r2SCAN+rVV10 run on o-HfO2 (Pca2₁, polar), (001) layer biaxially strained by +3% finished: mean net Bader charge of Hf = 2.74 e, mean net Bader charge of O = -1.37 e
r2SCAN+rVV10 run on polar orthorhombic (Pca21) HfO2 with uncompensated vacancies on 3.12% of the O sites, (111) film at 0% biaxial strain, Hf32O62 cell finished: mean net Bader charge of Hf = 2.65 e, mean net Bader charge of O = -1.37 e
r2SCAN+rVV10 run on antipolar orthorhombic Pbca Hf0.5Zr0.5O2, epitaxial constraint: polar phase (111), biaxial strain -3%, orientation of lowest energy for this phase, 1 SQS, Hf16Zr16O64 finished: mean net Bader charge of Hf = 2.72 e, mean net Bader charge of Zr = 2.69 e, mean net Bader charge of O = -1.35 e
r2SCAN+rVV10 run on O-deficient orthorhombic Pca2_1 HfO2 with uncompensated vacancies on 4.69% of the O sites, Hf32O61 cell at its equilibrium lattice parameters finished: mean net Bader charge of Hf = 2.61 e, mean net Bader charge of O = -1.37 e
r2SCAN+rVV10 run on antipolar orthorhombic (Pbca) Hf0.75Zr0.25O2, stress-free, one quasi-random Hf24Zr8O64 cell finished: mean net Bader charge of Hf = 2.73 e, mean net Bader charge of Zr = 2.69 e, mean net Bader charge of O = -1.36 e
r2SCAN+rVV10 run on tetragonal (P42/nmc) Hf0.5Zr0.5O2 with uncompensated O vacancies on 1.56% of the O sites, fully relaxed Hf16Zr16O63 supercell, one special quasi-random structure finished: mean net Bader charge of Hf = 2.74 e, mean net Bader charge of Zr = 2.62 e, mean net Bader charge of O = -1.36 e
r2SCAN+rVV10 run on O-deficient orthorhombic Pca2_1 HfO2 with uncompensated vacancies on 1.56% of the O sites, constrained to polar-phase (001) (ε_biaxial = +2%), own most stable orientation, Hf32O63 per cell finished: mean net Bader charge of Hf = 2.69 e, mean net Bader charge of O = -1.37 e
r2SCAN+rVV10 run on antipolar Pbca-HfO2 with 1.56% O-site vacancies that are not charge-compensated, Hf32O63 cell at its equilibrium lattice parameters finished: mean net Bader charge of Hf = 2.69 e, mean net Bader charge of O = -1.37 e
r2SCAN+rVV10 run on polar orthorhombic (Pca21) Hf0.5Zr0.5O2 with N on 3.12% of the anion sites and compensating vacancies on 1.56% of the O sites, (001) film at 0% biaxial strain, one quasi-random Hf16Zr16O61N2 cell finished: mean net Bader charge of Hf = 2.72 e, mean net Bader charge of Zr = 2.67 e, mean net Bader charge of O = -1.36 e, mean net Bader charge of N = -1.71 e
r2SCAN+rVV10 run on tetragonal (P42/nmc) Hf0.25Zr0.75O2 with uncompensated O vacancies on 1.56% of the O sites, fully relaxed Zr24Hf8O63 supercell, one special quasi-random structure finished: mean net Bader charge of Hf = 2.74 e, mean net Bader charge of Zr = 2.65 e, mean net Bader charge of O = -1.36 e
r2SCAN+rVV10 run on O-deficient orthorhombic Pca2_1 Hf0.75Zr0.25O2 with uncompensated vacancies on 6.25% of the O sites, fully relaxed Hf24Zr8O60 supercell, one special quasi-random structure finished: mean net Bader charge of Hf = 2.64 e, mean net Bader charge of Zr = 2.32 e, mean net Bader charge of O = -1.37 e
r2SCAN+rVV10 run on antipolar Pbca-Hf0.75Zr0.25O2 with 4.69% O-site vacancies that are not charge-compensated, fully relaxed Hf24Zr8O61 supercell, one special quasi-random structure finished: mean net Bader charge of Hf = 2.70 e, mean net Bader charge of Zr = 2.31 e, mean net Bader charge of O = -1.36 e
r2SCAN+rVV10 run on N-substituted t-phase HfO2 (space group P42/nmc), 3.12% of anion sites N, 1.56% of O sites vacant for charge compensation, constrained to polar-phase (111) (ε_biaxial = -2%), own most stable orientation, Hf32O61N2 per cell (remark: the tetragonal cell is distorted, and is tetragonal only on average) finished: mean net Bader charge of Hf = 2.72 e, mean net Bader charge of O = -1.37 e, mean net Bader charge of N = -1.80 e